{"compound": "dihafnium sulfide", "space_group": "P-3m1, trigonal", "system": "(11-20) slab, 10.3 Å film", "method": "HISS+SOC", "DOS within ~0.2 eV of EF [states/eV per atom]": 0.343}
{"compound": "LuMgNO", "space_group": "P4/mmm, tetragonal", "method": "PBEsol", "bulk modulus B0 [GPa]": 167}
{"compound": "intermetallic Y8Zn2In", "space_group": "C2/m, monoclinic", "method": "r2SCAN+rVV10", "remark": "doubtful: it includes the strain energy of another functional's geometry", "enthalpy of formation [eV atom⁻¹]": -0.26}
{"compound": "intermetallic WAl5", "space_group": "P6322, hexagonal", "system": "lanthanum-on-tungsten substitution, 1 in 8", "method": "rev-vdW-DF2", "DOS within ~0.4 eV of EF [states/eV per atom]": 0.302}
{"compound": "Mn2HfWO8", "space_group": "Cmmm", "system": "(010) surface, 3.5 Å film", "method": "HSEsol", "remark": "not the ground state", "IP [eV]": 8.18}
{"compound": "Ta3NbRu4", "space_group": "P4/mmm", "system": "Pt substituting for Ru (site 4 of 4), 6.25% Pt", "method": "PBEsol", "DOS within ~0.4 eV of EF [states/eV per atom]": 0.825}
{"compound": "intermetallic NbMo2Ir", "space_group": "Ama2, orthorhombic", "method": "HISS", "computed band gap Eg [eV]": 0.00}
{"compound": "ZrTi2GeO8", "space_group": "C222", "system": "neutral Ti-on-Zr antisite, 72-atom cell, from the pure elements", "method": "OFR2", "remark": "doubtful: it includes the strain energy of another functional's geometry", "formation energy [eV]": 0.61}